DFT results

## monoclinic ZrO2 (space group P21/c), Si on Zr's site next to a vacancy of O, charge -1, spin 1/2, on the O site with 3 Zr at a mean 2.09 Å, about C1 symmetry, nucleus: O with 3 Zr at 2.06 to 2.15 Å, 2.95 Å from the atom with the most spin
DD-PBE0 on HSE06 geometries results
Fermi contact hyperfine coupling a$_{iso}$ of ¹⁷O: -12.2 MHz
anisotropic part b of the ¹⁷O hyperfine interaction (A∥ = a$_{iso}$ + 2b): -1.13 MHz
¹⁷O quadrupole coupling constant: -0.89 MHz
net spin within the atom's Voronoi cell: 0.020 electrons

## rutile SnO$_2$, $\mathrm{Cr_{Sn}}$ center, charge -1, spin 3/2, about D2h symmetry, nucleus: O with 1 Cr at 2.02 Å and 2 Sn at 2.04 Å, 2.02 Å from the atom with the most spin, mean of 2 alike
DD-PBE0 on HSE06 geometries results
Fermi contact hyperfine coupling a$_{iso}$ of ¹⁷O: 4.01 MHz
anisotropic part b of the ¹⁷O hyperfine interaction (A∥ = a$_{iso}$ + 2b): -0.90 MHz
¹⁷O quadrupole coupling constant: 6.51 MHz
net spin within the atom's Voronoi cell: 0.014 electrons

## corundum (Al₂O₃), Bi dopant on an Al site, charge +1, spin 1/2, about C3 symmetry, nucleus: O with 3 Al at 1.87 to 2.01 Å and 1 Bi at 2.22 Å, 2.22 Å from the atom with the most spin, mean of 3 alike
HSE results
Fermi contact hyperfine coupling a$_{iso}$ of ¹⁷O: -19.7 MHz
anisotropic part b of the ¹⁷O hyperfine interaction (A∥ = a$_{iso}$ + 2b): -10.5 MHz
¹⁷O quadrupole coupling constant: 2.39 MHz
electric field gradient asymmetry parameter: 0.64
net spin within the atom's Voronoi cell: 0.058 electrons
spin-up minus spin-down s occupation in the atom's PAW sphere: 0.003 electrons

## α-quartz SiO$_2$, $\mathrm{Na_{i}}$-$\mathrm{Al_{Si}}$ complex, charge -1, spin 1/2, about C1 symmetry, nucleus: O with 1 Si at 1.65 Å, 1 Al at 1.72 Å and 1 Na at 2.19 Å, 1.65 Å from the atom with the most spin
DD-PBE0 on HSE06 geometries results
remark: this charge is never the stable one
Fermi contact hyperfine coupling a$_{iso}$ of ¹⁷O: -25.1 MHz
anisotropic part b of the ¹⁷O hyperfine interaction (A∥ = a$_{iso}$ + 2b): -3.45 MHz
¹⁷O quadrupole coupling constant: -4.58 MHz
net spin within the atom's Voronoi cell: 0.024 electrons

## InGaZnO$_4$ (space group P2/m), $\mathrm{F_{i}}$-$\mathrm{Li_{Zn}}$ complex, Ga and Zn ordered in rows, charge +1, spin 3/2, about C1 symmetry, nucleus: O with 2 Ga at 1.83 to 2.05 Å and 1 Zn at 2.21 Å, with the most spin
r2SCAN on HSE06 geometries results
remark: in a test radical the isotropic part was over 25% off the all-electron value
Fermi contact hyperfine coupling a$_{iso}$ of ¹⁷O: -26.4 MHz
anisotropic part b of the ¹⁷O hyperfine interaction (A∥ = a$_{iso}$ + 2b): -29.9 MHz

## monoclinic HfO2 (space group P21/c), F on O's site next to Ti on Hf's site, charge -1, spin 1, on the O site with 3 Hf at a mean 2.08 Å, about C1 symmetry, nucleus: O with 3 Hf at 2.09 to 2.18 Å and 1 Ti at 2.21 Å, 2.21 Å from the atom with the most spin
r2SCAN on HSE06 geometries results
remark: in a test radical the isotropic part was over 25% off the all-electron value
Fermi contact hyperfine coupling a$_{iso}$ of ¹⁷O: 0.32 MHz
anisotropic part b of the ¹⁷O hyperfine interaction (A∥ = a$_{iso}$ + 2b): 0.67 MHz

## bixbyite In$_2$O$_3$ (space group Ia$\bar{3}$), $\mathrm{Zn_{In}}$-$\mathrm{Ti_{In}}$ complex, charge +1, spin 1/2, on the In site with 6 O at a mean 2.19 Å and the In site with 6 O at a mean 2.19 Å, about C1 symmetry, nucleus: O with 4 In at 2.15 to 2.29 Å, 2.66 Å from the atom with the most spin
HSE results
remark: a lower, rearranged state exists
Fermi contact hyperfine coupling a$_{iso}$ of ¹⁷O: -12.8 MHz
anisotropic part b of the ¹⁷O hyperfine interaction (A∥ = a$_{iso}$ + 2b): -15.6 MHz
¹⁷O quadrupole coupling constant: -1.26 MHz
electric field gradient asymmetry parameter: 0.39
net spin within the atom's Voronoi cell: 0.087 electrons
spin-up minus spin-down s occupation in the atom's PAW sphere: 0.002 electrons

## anatase TiO$_2$ (space group I4$_1$/amd), vanadium at the titanium position, charge -1, spin 1, about C2v symmetry, nucleus: O with 2 Ti at 1.88 to 1.95 Å and 1 V at 1.97 Å, 1.97 Å from the atom with the most spin, mean of 2 alike
PBEsol on HSE06 geometries results
Fermi contact hyperfine coupling a$_{iso}$ of ¹⁷O: 3.83 MHz
anisotropic part b of the ¹⁷O hyperfine interaction (A∥ = a$_{iso}$ + 2b): -0.17 MHz
net spin within the atom's Voronoi cell: -0.005 electrons

## ZrSiO4 (space group I41/amd), vacancy of O next to a vacancy of O, charge +1, spin 1/2, about C2v symmetry, nucleus: O with 1 Si at 1.65 Å and 2 Zr at 2.15 to 2.29 Å, 1.65 Å from the atom with the most spin, mean of 2 alike
r2SCAN on HSE06 geometries results
remark: in a test radical the isotropic part was over 25% off the all-electron value
Fermi contact hyperfine coupling a$_{iso}$ of ¹⁷O: -4.63 MHz
anisotropic part b of the ¹⁷O hyperfine interaction (A∥ = a$_{iso}$ + 2b): -4.65 MHz

## beta-Ga$_2$O$_3$ (space group C2/m), $\mathrm{Zn_{Ga}}$-$\mathrm{C_{O}}$ complex, charge 0, spin 1/2, on the Ga site with 4 O at a mean 1.84 Å and the O site with 3 Ga at a mean 1.87 Å, about C1 symmetry, nucleus: O with 1 Zn at 1.95 Å and 3 Ga at 1.97 to 2.02 Å, 2.92 Å from the atom with the most spin
r2SCAN on HSE06 geometries results
remark: in a test radical the isotropic part was over 25% off the all-electron value
Fermi contact hyperfine coupling a$_{iso}$ of ¹⁷O: -15.5 MHz
anisotropic part b of the ¹⁷O hyperfine interaction (A∥ = a$_{iso}$ + 2b): -6.24 MHz

## A-La$_2$O$_3$, $\mathrm{Cu_{La}}$ center, charge +2, spin 1, about C1 symmetry, nucleus: O with 3 La at 2.28 to 2.36 Å, 3.23 Å from the atom with the most spin
r2SCAN on HSE06 geometries results
remark: a lower, rearranged state exists; in a test radical the isotropic part was over 25% off the all-electron value
Fermi contact hyperfine coupling a$_{iso}$ of ¹⁷O: -6.59 MHz
anisotropic part b of the ¹⁷O hyperfine interaction (A∥ = a$_{iso}$ + 2b): -5.98 MHz

## HfSiO4 (space group I41/amd), F on O's site next to P on Si's site, charge +1, spin 1/2, about Cs symmetry, nucleus: O with 1 Si at 1.65 Å and 2 Hf at 2.16 to 2.24 Å, 2.57 Å from the atom with the most spin
HSE results
remark: this charge is never the stable one
Fermi contact hyperfine coupling a$_{iso}$ of ¹⁷O: -35.4 MHz
anisotropic part b of the ¹⁷O hyperfine interaction (A∥ = a$_{iso}$ + 2b): -10.2 MHz
¹⁷O quadrupole coupling constant: 3.18 MHz
electric field gradient asymmetry parameter: 0.86
net spin within the atom's Voronoi cell: 0.067 electrons
spin-up minus spin-down s occupation in the atom's PAW sphere: 0.004 electrons

## ordered Hf$_{0.5}$Zr$_{0.5}$O$_2$ (space group Pc), $\mathrm{H_{i}}$-$\mathrm{Ti_{Hf}}$ complex, polar orthorhombic phase, Hf and Zr in alternate (001) planes, charge -3, spin 1, about C1 symmetry, nucleus: O with 1 Hf at 2.00 Å, 1 Zr at 2.08 Å and 1 Ti at 2.22 Å, 2.22 Å from the atom with the most spin
PBEsol on HSE06 geometries results
Fermi contact hyperfine coupling a$_{iso}$ of ¹⁷O: 1.55 MHz
anisotropic part b of the ¹⁷O hyperfine interaction (A∥ = a$_{iso}$ + 2b): -0.87 MHz
¹⁷O quadrupole coupling constant: 1.18 MHz
net spin within the atom's Voronoi cell: 0.036 electrons

## MgO, $\mathrm{V_{Mg}}$-$\mathrm{Na_{Mg}}$ complex, charge -1, spin 1, about C2v symmetry, nucleus: O with 6 Mg at 2.09 to 2.16 Å, 2.78 Å from the atom with the most spin, mean of 2 alike
r2SCAN on HSE06 geometries results
remark: in a test radical the isotropic part was over 25% off the all-electron value
Fermi contact hyperfine coupling a$_{iso}$ of ¹⁷O: -5.98 MHz
anisotropic part b of the ¹⁷O hyperfine interaction (A∥ = a$_{iso}$ + 2b): -6.50 MHz

## rutile GeO$_2$ (space group P4$_2$/mnm), $\mathrm{V_{O}}$-$\mathrm{V_{O}}$ complex, charge +1, spin 1/2, about C2h symmetry, nucleus: O with 3 Ge at 1.85 to 1.95 Å, 3.42 Å from the atom with the most spin, mean of 4 alike
r2SCAN on HSE06 geometries results
remark: in a test radical the isotropic part was over 25% off the all-electron value
Fermi contact hyperfine coupling a$_{iso}$ of ¹⁷O: -2.90 MHz
anisotropic part b of the ¹⁷O hyperfine interaction (A∥ = a$_{iso}$ + 2b): -0.48 MHz

## tetragonal SrTiO$_3$, $\mathrm{Ru_{Ti}}$ center, charge 0, spin 1, about C1 symmetry, nucleus: O with 1 Ru at 1.90 Å, 1 Ti at 2.07 Å and 3 Sr at 2.65 to 2.77 Å, 1.9 Å from the atom with the most spin
PBEsol on HSE06 geometries results
remark: some of the distortion may be the host's own
Fermi contact hyperfine coupling a$_{iso}$ of ¹⁷O: -2.41 MHz
anisotropic part b of the ¹⁷O hyperfine interaction (A∥ = a$_{iso}$ + 2b): 8.56 MHz
¹⁷O quadrupole coupling constant: -2.89 MHz
net spin within the atom's Voronoi cell: 0.227 electrons

## cubic Y$_2$O$_3$ (space group Ia$\bar{3}$), $\mathrm{Sn_{Y}}$ center, charge -2, spin 1/2, on the Y site with 6 O at a mean 2.28 Å, about C3 symmetry, nucleus: O with 4 Y at 2.26 to 2.32 Å, 4.64 Å from the atom with the most spin, mean of 3 alike
DD-PBE0 on HSE06 geometries results
remark: this charge is never the stable one
Fermi contact hyperfine coupling a$_{iso}$ of ¹⁷O: -0.86 MHz
anisotropic part b of the ¹⁷O hyperfine interaction (A∥ = a$_{iso}$ + 2b): -0.20 MHz
¹⁷O quadrupole coupling constant: -0.82 MHz
net spin within the atom's Voronoi cell: 0.002 electrons

## ZnO, $\mathrm{V_{Zn}}$-$\mathrm{S_{O}}$ complex, charge +1, spin 1/2, about C1 symmetry, nucleus: O with 3 Zn at 1.94 to 1.96 Å, 2.44 Å from the atom with the most spin
r2SCAN on HSE06 geometries results
remark: in a test radical the isotropic part was over 25% off the all-electron value
Fermi contact hyperfine coupling a$_{iso}$ of ¹⁷O: -109 MHz
anisotropic part b of the ¹⁷O hyperfine interaction (A∥ = a$_{iso}$ + 2b): -43.6 MHz